Relaxed structures from a DFT study of Sb on Al's site in Ga3AlAs4 (P-43m)

They can include metastable forms and reference structures, such as a clean host or a free molecule. Learned potentials proposed many of the starting structures, and made any amorphous part.

A periodic cell (Al5As24Ga18Sb), relaxed in DD-RSH-CAM:
48
Lattice="-5.6712 -5.6712 5.6712 -5.6712 5.6712 5.6712 -5.6712 0 -11.3425" pbc="T T T"
As -7.052 1.367 -7.096
Ga -8.471 -2.791 -5.664
Al -5.645 -0.006 -5.682
Ga -8.443 2.77 -5.653
As -7.06 -1.377 -4.256
As -9.93 1.411 -4.257
As -9.777 -4.079 -4.053
Ga -14.142 -0.006 -2.852
Ga -2.89 -0.009 -2.881
Ga -11.361 -2.775 -2.769
Ga -5.681 -2.832 -2.839
Ga -8.514 0.001 -2.838
Ga -11.328 2.802 -2.795
As -7.075 -4.228 -1.375
As -9.942 -1.352 -1.376
As -4.266 -1.422 -1.424
As -12.762 1.403 -1.382
As -7.083 1.413 -1.432
As -9.914 4.247 -1.402
Ga -8.515 -2.8 -0.002
Sb -16.957 0.021 -0.043
Al -11.345 0.027 0.046
Al -5.68 -0.008 -0.046
Ga -8.502 2.813 0
As -9.946 -4.234 1.378
As -12.755 -1.406 1.421
As -7.085 -1.376 1.396
As -9.929 1.423 1.436
As -4.27 1.378 1.365
As -7.098 4.262 1.403
Ga -11.344 -2.83 2.834
Ga -5.678 -2.801 2.8
Ga -8.512 -0.002 2.841
Ga -2.862 0.009 2.836
Ga -5.702 2.773 2.765
Ga -14.135 -0.006 2.89
As -7.274 -4.098 4.115
As -4.093 4.024 4.082
As -9.973 -1.365 4.259
As -4.266 -1.414 4.263
As -7.088 1.405 4.256
Ga -8.574 -2.775 5.684
Al -11.368 0.02 5.691
Al -5.663 0.011 5.662
Ga -8.555 2.789 5.651
As -7.061 -1.408 7.061
As -9.949 1.386 7.108
As -7.188 4.127 7.177

A periodic cell (Al5As24Ga18Sb, charge -1, net moment 1 μB), relaxed in DD-RSH-CAM with forces of up to 0.12 eV/Å left:
48
Lattice="-5.6712 -5.6712 5.6712 -5.6712 5.6712 5.6712 -5.6712 0 -11.3425" pbc="T T T"
As -7.037 1.383 -7.1
Ga -8.455 -2.716 -5.708
Al -11.336 0.002 -5.669
Al -5.603 0.02 -5.673
Ga -8.483 2.806 -5.706
Sb -10.76 5.131 -5.118
As -7.036 -1.35 -4.264
As -9.94 1.433 -4.263
As -9.768 -3.928 -4.078
Ga -5.676 -2.814 -2.829
Ga -11.386 -2.71 -2.77
Ga -8.516 0.014 -2.846
Ga -2.742 0.107 -2.766
Ga -11.387 2.803 -2.804
As -4.243 -1.375 -1.465
As -7.059 -4.238 -1.377
As -9.924 -1.347 -1.359
As -12.775 1.381 -1.357
As -7.078 1.422 -1.426
As -9.929 4.259 -1.438
Ga -8.488 -2.804 0.014
Al -5.662 -0.01 -0.033
Ga -8.521 2.836 -0.017
Al -11.35 0.011 0.069
As -4.241 1.418 1.326
As -9.883 -4.244 1.425
As -12.785 -1.413 1.427
As -7.058 -1.392 1.419
As -9.929 1.434 1.44
As -7.135 4.283 1.4
As -1.645 -1.585 1.52
Ga -5.738 2.767 2.709
Ga -11.331 -2.826 2.825
Ga -8.511 -0.011 2.834
Ga -2.886 0.049 2.838
Ga -14.171 0.053 2.848
Ga -5.758 -2.881 2.897
As -4.144 4.06 3.993
As -4.286 -1.394 4.234
As -7.088 1.405 4.248
As -9.928 -1.41 4.267
As -6.903 -4.396 4.421
Ga -8.432 -2.884 5.565
Ga -8.606 2.779 5.603
Al -11.346 -0.009 5.687
As -7.105 -1.397 7.048
As -9.984 1.419 7.101
Ga -8.494 0.037 8.457

A periodic cell (Al5As24Ga18Sb, charge -2), relaxed in DD-RSH-CAM:
48
Lattice="-5.6712 -5.6712 5.6712 -5.6712 5.6712 5.6712 -5.6712 0 -11.3425" pbc="T T T"
As -7.054 1.368 -7.159
Ga -8.516 -2.694 -5.74
Al -5.603 0.053 -5.703
Ga -8.46 2.783 -5.731
As -7.019 -1.322 -4.313
As -9.938 1.444 -4.264
As -9.335 -3.548 -3.658
Ga -8.531 -0.02 -2.863
Ga -5.766 -2.825 -2.785
Ga -11.414 -2.706 -2.835
Ga -2.807 0.1 -2.831
Ga -11.406 2.782 -2.782
As -4.27 -1.375 -1.457
As -9.982 -1.318 -1.354
As -12.817 1.377 -1.352
As -7.097 1.413 -1.438
As -9.95 4.17 -1.359
Ga -8.47 -2.814 -0.083
Al -5.662 0.025 -0.029
Ga -8.496 2.804 0.039
Al -11.357 0.051 0.089
Sb -16.382 -0.111 0.62
As -4.239 1.443 1.347
As -9.885 -4.206 1.368
As -12.719 -1.486 1.396
As -7.091 -1.369 1.37
As -7.104 4.287 1.415
As -9.957 1.458 1.491
Ga -14.412 -0.214 2.617
Ga -5.805 -2.864 2.836
Ga -11.307 -2.849 2.839
Ga -8.53 -0.011 2.833
Ga -2.861 -0.006 2.777
Ga -5.712 2.805 2.775
As -4.326 -1.376 4.184
As -12.827 1.308 4.209
As -7.103 1.411 4.248
As -4.228 4.139 4.176
As -7.001 -4.361 4.308
As -9.953 -1.383 4.278
Ga -8.468 -2.877 5.534
Ga -8.578 2.819 5.623
Al -11.371 0.047 5.677
Al -5.672 0.018 5.671
As -7.149 -1.378 7.024
As -9.974 1.428 7.106
As -7.154 4.144 7.11
Ga -8.544 -0.004 8.498

A periodic cell (Al5As24Ga18Sb, charge -4), relaxed in DD-RSH-CAM:
48
Lattice="-5.6712 -5.6712 5.6712 -5.6712 5.6712 5.6712 -5.6712 0 -11.3425" pbc="T T T"
As -7.127 1.335 -7.164
Ga -8.545 2.789 -5.772
Ga -8.717 -2.975 -5.711
Al -5.615 0.047 -5.726
Sb -10.347 -5.195 -5.099
As -7.059 -1.363 -4.397
As -9.96 1.408 -4.281
As -9.344 -3.251 -3.35
Ga -8.537 -0.062 -2.901
Ga -2.783 0.01 -2.853
Ga -11.459 2.827 -2.894
Ga -5.648 2.777 -2.889
Ga -5.748 -2.765 -2.829
Ga -11.517 -2.643 -2.726
As -7.105 1.38 -1.468
As -9.973 4.224 -1.472
As -4.246 -1.438 -1.432
As -12.805 1.391 -1.42
As -9.993 -1.226 -1.259
Ga -8.491 -2.824 -0.091
Al -5.669 -0.018 -0.06
Ga -8.548 2.811 -0.055
Al -11.432 0.096 0.121
As -9.865 -4.255 1.365
As -12.759 -1.512 1.388
As -7.099 -1.405 1.365
As -4.239 1.338 1.354
As -7.101 4.167 1.38
As -9.969 1.481 1.471
Ga -14.37 -0.07 2.599
Ga -2.805 -0.163 2.726
Ga -5.81 -2.907 2.842
Ga -8.552 -0.028 2.807
Ga -5.66 2.727 2.783
As -9.944 -1.469 4.247
As -4.326 -1.441 4.2
As -12.765 1.323 4.2
As -7.145 1.377 4.233
As -4.375 4.186 4.243
As -6.998 -4.428 4.307
Ga -8.468 -2.953 5.562
Al -5.69 -0.013 5.647
Al -11.369 -0.043 5.66
Ga -8.557 2.772 5.741
As -7.03 4.247 6.901
As -7.186 -1.385 7.02
As -10.014 1.348 7.107
Ga -8.597 -0.076 8.552

A periodic cell (Al5As24Ga18Sb, charge -3, net moment 1 μB), relaxed in DD-RSH-CAM:
48
Lattice="-5.6712 -5.6712 5.6712 -5.6712 5.6712 5.6712 -5.6712 0 -11.3425" pbc="T T T"
As -7.074 1.364 -7.195
Ga -8.51 -2.671 -5.751
Ga -8.514 2.79 -5.784
Al -5.59 0.075 -5.739
As -6.996 -1.281 -4.332
As -9.957 1.431 -4.282
As -9.272 -3.391 -3.602
Ga -8.545 -0.02 -2.879
Ga -5.66 2.799 -2.857
Ga -5.766 -2.825 -2.815
Ga -11.419 -2.684 -2.837
Ga -2.808 0.036 -2.841
Ga -11.455 2.796 -2.836
As -4.273 -1.434 -1.452
As -12.851 1.373 -1.384
As -7.107 1.392 -1.439
As -9.97 4.158 -1.39
As -9.992 -1.288 -1.329
Ga -8.485 -2.818 -0.085
Al -5.669 -0.017 -0.049
Ga -8.535 2.782 0.02
Al -11.402 0.059 0.086
Sb -16.265 0.198 0.75
As -4.243 1.38 1.328
As -9.875 -4.221 1.374
As -12.747 -1.51 1.374
As -7.097 -1.402 1.371
As -7.111 4.203 1.408
As -9.974 1.432 1.481
Ga -14.405 -0.196 2.619
Ga -2.824 -0.078 2.721
Ga -5.801 -2.905 2.833
Ga -8.548 -0.039 2.826
Ga -5.663 2.758 2.777
As -4.33 -1.386 4.161
As -12.822 1.305 4.202
As -7.128 1.385 4.221
As -4.353 4.188 4.244
As -7.012 -4.402 4.304
As -9.962 -1.436 4.264
Ga -8.474 -2.917 5.544
Al -11.398 -0.016 5.67
Al -5.691 0.006 5.652
Ga -8.583 2.764 5.667
As -7.169 -1.382 7.018
As -7.1 4.179 6.983
As -10.007 1.362 7.095
Ga -8.604 -0.07 8.529

A periodic cell (Al5As24Ga18Sb, charge -2, net moment 2 μB), relaxed in DD-RSH-CAM:
48
Lattice="-5.6712 -5.6712 5.6712 -5.6712 5.6712 5.6712 -5.6712 0 -11.3425" pbc="T T T"
As -7.104 1.366 -7.145
Ga -8.549 2.808 -5.765
Ga -8.494 -2.764 -5.741
Al -5.605 0.077 -5.712
Sb -10.743 -5.345 -5.117
As -7.02 -1.309 -4.327
As -9.952 1.428 -4.274
As -9.247 -3.489 -3.561
Ga -8.535 -0.015 -2.866
Ga -11.441 2.815 -2.868
Ga -5.687 2.837 -2.86
Ga -11.42 -2.765 -2.814
Ga -5.74 -2.804 -2.821
Ga -2.827 0.018 -2.836
As -4.269 -1.427 -1.433
As -12.8 1.372 -1.406
As -7.105 1.407 -1.442
As -9.978 4.218 -1.442
As -9.988 -1.315 -1.346
Ga -8.483 -2.798 -0.054
Al -5.671 -0.005 -0.039
Ga -8.538 2.821 -0.02
Al -11.372 0.064 0.075
As -9.888 -4.205 1.385
As -12.792 -1.451 1.367
As -7.075 -1.401 1.395
As -4.243 1.378 1.354
As -7.12 4.219 1.408
As -9.956 1.456 1.466
Ga -5.749 -2.892 2.849
Ga -14.23 -0.065 2.791
Ga -2.827 -0.081 2.753
Ga -8.53 -0.02 2.825
Ga -5.681 2.764 2.778
As -4.304 -1.406 4.21
As -7.118 1.395 4.239
As -4.356 4.196 4.226
As -7.024 -4.376 4.294
As -9.946 -1.428 4.259
As -12.732 1.352 4.289
Ga -8.476 -2.904 5.582
Al -11.343 -0.032 5.713
Al -5.685 0.005 5.658
Ga -8.568 2.777 5.674
As -7.129 -1.409 7.034
As -7.098 4.207 6.981
As -9.96 1.363 7.122
Ga -8.56 -0.082 8.534
